DFT results

* ZrTiO$_4$ (Pc): r2SCAN formation energy -3.52 eV per atom; vs measured: ZrTiO4 (Pbcn): formation enthalpy -3.4964 eV/atom (298 K)
* Ca$_2$Mg$_2$GeSi (P4mm): r2SCAN formation energy -0.56 eV per atom
* Nb$_2$AlN (P6$_3$/mmc): r2SCAN formation energy -0.83 eV per atom
* Li$_4$NiZnSi$_2$ (P$\bar{4}$m2): PBE formation energy -0.34 eV per atom
* LiSr$_2$AgSb$_2$ (Pmmn): r2SCAN formation energy -1.01 eV per atom
* Ba$_2$YPO$_6$ (Fm$\bar{3}$m): r2SCAN+rVV10 formation energy -3.12 eV per atom
* gamma-In$_2$S$_3$ (P$\bar{3}$m1): r2SCAN+rVV10 formation energy -0.74 eV per atom; vs measured: In2S3 (I41/amd): formation enthalpy -355.6 kJ/mol (298 K)
* NaSnI3 (R3c): r2SCAN+rVV10 formation energy -0.87 eV per atom
* LuB2C2 (P4/mbm): r2SCAN+rVV10 formation energy -0.50 eV per atom
* anatase TiO2 (I41/amd): r2SCAN formation energy -3.34 eV per atom; vs measured: formation enthalpy -939.7 kJ/mol (anatase, 298 K)
* RbBF4 (I41/amd): r2SCAN+rVV10 formation energy -3.24 eV per atom; vs measured: RbBF4 (Pnma): formation enthalpy -1880 kJ/mol
* Nb$_2$O$_5$ (C2): r2SCAN formation energy -2.88 eV per atom; vs measured: Nb2O5 (phase not stated): formation enthalpy -1901 kJ/mol (298 K)
* K3PtH6 (P-3m1): PBEsol formation energy -0.36 eV per atom
* Mo$_2$AlSi$_3$ (C2): r2SCAN formation energy -0.41 eV per atom
* Pd$_3$Cd (I4/mmm): r2SCAN formation energy -0.29 eV per atom
* AgCuS (Cmcm): r2SCAN formation energy -0.18 eV per atom